DFT results

bare β-Si3N4(0001), Si atom (bonded to 2 H and 2 I) of intact adsorbed SiH2I2, coverage 0.67 per nm² by r2SCAN ΔSCF on r2SCAN+rVV10 geometries (remark: its lab check passed, but had no case like this; the surface is metastable, as it has a lower form; at best metastable, as a reacted form is lower) => BE(Si 2p3/2) relative to E_vac of the surface prior to adsorption (single-line experimental calibration) 107.84 eV, silicon 2p3/2 core-electron binding energy shift (ΔCEBE) from the same level in the substrate 1.03 eV, initial-state contribution to the substrate-referenced silicon 2p3/2 binding-energy shift 1.56 eV, final-state contribution to the Si 2p3/2 core-level shift relative to the substrate peak -0.53 eV
Si₀.₅Ge₀.₅(100)-p(2×2) (clean, asymmetric-dimer model), surface Si atom (bonded to 3 Ge, and to O of the adsorbate; 1.6 Å below the adsorbate-free surface's top heavy atom) beside reacted N2O (split into N2 (with no bond to the surface) and O (on Si)), areal coverage of 0.82 per square nanometer by r2SCAN ΔSCF on r2SCAN+rVV10 geometries (remark: one random arrangement of the alloy; other products may be lower) => BE(Si 2p3/2) relative to E_vac of the surface prior to adsorption (single-line experimental calibration) 104.95 eV, silicon 2p3/2 core-electron binding energy shift (ΔCEBE) from the same level in the substrate 0.74 eV, initial-state contribution to the substrate-referenced silicon 2p3/2 binding-energy shift 0.55 eV, final-state contribution to the Si 2p3/2 core-level shift relative to the substrate peak 0.19 eV
F/Si(111) (1 ML, one F on each top Si), surface Si atom (bonded to 3 Si, and to Cl of the adsorbate; 1.6 Å below the adsorbate-free surface's top heavy atom) beside reacted AlMe2Cl (turned into C2H6AlClF (with F from the slab, on Si)), areal coverage of 0.87 per square nanometer by PBEsol ΔSCF on r2SCAN+rVV10 geometries (remark: its lab check passed, but had no case like this; an idealized termination; other products may be lower) => BE(Si 2p3/2) relative to E_vac of the surface prior to adsorption (single-line experimental calibration) 106.88 eV, silicon 2p3/2 core-electron binding energy shift (ΔCEBE) from the same level in the substrate 0.82 eV